With HSE06+D3, we obtain for RbSrSb (Pnma, no. 62) a formation energy of -0.93 eV per atom.

Calculations on disodium tungstate (Na₂WO₄) (Fd3̄m, no. 227) with PBE0 yield a formation energy of -2.17 eV per atom. Measurements on it find a formation enthalpy of -1544.7 kJ/mol (single crystal, 298.15 K, solution calorimetry).

Calculations on TlBaO₃ (Imma, no. 74) with r²SCAN yield a formation energy of -1.49 eV per atom.

Calculations on NbOsB2 (Amm2) with r²SCAN yield a formation energy of -0.38 eV per atom.

With r²SCAN, we obtain for Hf₃IrAu₂Al₃ (P6̄2m, no. 189) a formation energy of -0.82 eV per atom.

Calculations on PbAcO2Cl (Cmcm) with r²SCAN yield a formation energy of -2.57 eV per atom.

With r²SCAN+rVV10, we obtain for Mg₂SbI (I4̄2d, no. 122) a formation energy of -0.62 eV per atom.

Calculations on calcium nitride hydride (Ca₂NH) (R3̄m, no. 166) with r²SCAN yield a formation energy of -0.95 eV per atom.

Calculations on MgHgIn (P4mm, no. 99) with PBEsol yield a formation energy of -0.16 eV per atom.

With r²SCAN, we obtain for zirconium silicon sulfide (ZrSiS) (I4/mmm, no. 139) a formation energy of -1.26 eV per atom.

With r²SCAN, we obtain for ThIr₃ (Pm3̄m, no. 221) a formation energy of -0.61 eV per atom.

Calculations on CaMgTl₂ (Fm3̄m, no. 225) with r²SCAN yield a formation energy of -0.33 eV per atom.